DFT results

B2GP-PLYP-D3(BJ)//ωB97X-D3(BJ) predicts that the gas-phase dissociative ionization e⁻ + NiH(dmap) → Ni(dmap) + H⁺ + 2 e⁻ (dmap: 1-dimethylamino-2-propoxo) (remark: not checked against measurements; spin-contaminated; an electronic state is unsure) has a thermochemical onset at 0 K of 16.95 eV.

B2GP-PLYP-D3(BJ)//ωB97X-D3(BJ) predicts that the gas-phase dissociative ionization e⁻ + GeOI2 → GeOI + I⁺ + 2 e⁻ (remark: not checked against measurements) has a thermochemical onset at 0 K of 12.52 eV.

r²SCAN-D4//ωB97X-D3(BJ) gives Cl⁺ fragment ion production via e⁻ + YCl₂(SH) → YCl(SH) + Cl⁺ + 2e⁻ in the gas phase (remark: not checked against measurements) a thermochemical onset at 0 K of 18.43 eV.

CCSD(T)//ωB97X-D3(BJ) predicts that the gas-phase dissociative electron attachment e⁻ + BHMe2 → BHMe⁻ + CH3 (remark: not checked against measurements) has a thermochemical onset at 0 K of 4.34 eV.

ωB97M-V//ωB97X-D3(BJ) gives the gas-phase ion-pair process e + B₂Cl₄ → BCl₂⁺ + BCl₂⁻ + e (parent molecule: diboron tetrachloride) (remark: not checked against measurements) a thermochemical onset at 0 K of 10.19 eV.

CCSD(T)//ωB97X-D3(BJ) gives the gas-phase ion-pair formation e⁻ + InMe2 → InMe⁺ + CH3⁻ + e⁻ (remark: not checked against measurements) a thermochemical onset at 0 K of 8.39 eV.

B2GP-PLYP-D3(BJ)//ωB97X-D3(BJ) gives the dissociative attachment process e + NiCl₂(C₂H₄) → Cl + NiCl(C₂H₄)⁻ in the gas phase (remark: not checked against measurements; the double hybrid and the other functionals disagree) a thermochemical onset at 0 K of 0.02 eV.

r²SCAN-D4//ωB97X-D3(BJ) gives the dissociative attachment process e + GeH₂(NH₂) → H + GeH(NH₂)⁻ in the gas phase (remark: not checked against measurements) a thermochemical onset at 0 K of 1.54 eV.

r²SCAN-D4//ωB97X-D3(BJ) predicts that the gas-phase dissociative ionization e⁻ + WO(OH)2 → WO(OH)⁺ + OH + 2 e⁻ (remark: not checked against measurements) has a thermochemical onset at 0 K of 13.20 eV.

r²SCAN-D4//ωB97X-D3(BJ) predicts that the gas-phase dissociative electron attachment e⁻ + MoCl3(OEt) → MoCl3 + OEt⁻ (remark: not checked against measurements) has a thermochemical onset at 0 K of 1.85 eV.

r²SCAN-D4//ωB97X-D3(BJ) predicts that the gas-phase ion-pair formation e⁻ + VO(OiPr) → V(OiPr)⁺ + O⁻ + e⁻ (remark: not checked against measurements) has a thermochemical onset at 0 K of 11.31 eV.

CCSD(T)//ωB97X-D3(BJ) predicts that the gas-phase dissociative ionization e⁻ + Zn(allyl)Cl → Zn(allyl)⁺ + Cl + 2 e⁻ (remark: not checked against measurements) has a thermochemical onset at 0 K of 11.58 eV.